At the DFT-PBE level, a two-dimensional structure of WPI (biaxially strained in plane by +3%) (remark: doubtful) shows a density of states N(E) averaged over approximately EF ± 0.2 eV of 0.408 states/eV per atom. At the DFT-r2SCAN level, MoAs2 (C2/m) (+3.6% shear strain between [001] and [010]) shows a density of states N(E) averaged over approximately EF ± 0.2 eV of 0.319 states/eV per atom, a strain-induced change in total energy of 5.146 meV per atom and a τ_shear of 2.688 GPa. At the DFT-PBE level, NbMoCo6 (P-6m2) shows a density of states N(E) averaged over approximately EF ± 0.2 eV of 0.777 states/eV per atom and a maximum local spin moment of 0.477 μB. According to rev-vdW-DF2, a two-dimensional structure of PdNb2S6 has a density of states N(E) averaged over approximately EF ± 0.2 eV of 0.166 states/eV per atom. According to DFT-r2SCAN, cuprostibite (dicopper antimonide) has a density of states N(E) averaged over approximately EF ± 0.2 eV of 0.277 states/eV per atom. At the AM05 level, CoMo (Pm-3m, cubic) (constrained to the WMo lattice) shows a density of states N(E) averaged over approximately EF ± 0.2 eV of 1.665 states/eV per atom, a spin polarization near the Fermi level of -18.69 % and a maximum local spin moment of 1.673 μB. At the DFT-PBE level, TaTi3Si4 (Pmmm, orthorhombic) (uniaxial [100] strain of +1.6%, laterally clamped) shows a density of states N(E) averaged over approximately EF ± 0.2 eV of 0.592 states/eV per atom. According to optB86b-vdW, CdSnS2 (P4mm, tetragonal) (remark: doubtful) has a density of states N(E) averaged over approximately EF ± 0.2 eV of 0.133 states/eV per atom. At the DFT-PBEsol level, Sc3MoN (Pm-3m, cubic) shows a density of states N(E) averaged over approximately EF ± 0.2 eV of 1.030 states/eV per atom, an isotropic shear modulus μ (Hill approximation) of 59.32 GPa, an E_VRH of 154.2 GPa, a stiffness matrix element C11 of 210.7 GPa, a stiffness matrix element C12 of 87.43 GPa and a stiffness matrix element C44 of 57.82 GPa. According to DFT-PBEsol, AgAu2Sb (R-3m, rhombohedral) (at p = 4.5 GPa) has a density of states N(E) averaged over approximately EF ± 0.2 eV of 0.419 states/eV per atom. At the PBE+D3(BJ) level, TaWS2Se2 (P3m1) (-2.4% biaxial strain in the (0001) plane) shows a density of states N(E) averaged over approximately EF ± 0.2 eV of 0.442 states/eV per atom, a strain-induced change in total energy of 18.57 meV per atom and an average in-plane stress (tensile positive) of -6.506 GPa. At the DFT-PBEsol level, RuCoNiAl6 (P3m1, trigonal) (constrained to the RuCoNiSi6 lattice) shows a density of states N(E) averaged over approximately EF ± 0.2 eV of 0.447 states/eV per atom. According to DFT-r2SCAN, ZrVC2 (R-3m, rhombohedral) has a density of states N(E) averaged over approximately EF ± 0.2 eV of 0.422 states/eV per atom and a ⟨vF⟩ of 4.246 10⁵ m/s. At the PBE+D3(BJ) level, SnTiSSe3 (P3m1, trigonal) (constrained to the SnGeSSe3 lattice) shows a density of states N(E) averaged over approximately EF ± 0.2 eV of 0.148 states/eV per atom. According to DFT-r2SCAN, Pb2Mo3C3Sn2 (P3m1, trigonal) has a density of states N(E) averaged over approximately EF ± 0.2 eV of 0.456 states/eV per atom. According to revPBE, OsAgS3 (R3c) (+1% biaxial strain in the (0001) plane) has a density of states N(E) averaged over approximately EF ± 0.2 eV of 0.697 states/eV per atom.